DFT results

- CuK₂P (space group Cmcm, orthorhombic), point defect V_P×, 32-atom cell: DFT (r2SCAN) average outward breathing displacement of the defect's nearest neighbours 0.004 Å, maximum host-atom displacement Δr_max 0.307 Å
- InPdBa(010) surface (space group C2/m, monoclinic), 7.1 Å film: DFT (r2SCAN) D(E) averaged from about 0.2 eV below to about 0.2 eV above EF 0.532 states/eV per atom